First-principles data

- Cu2InGaTe4 (space group I-4): perturbation theory (r2SCAN) electronic dielectric constant supplied to AMSET 11.8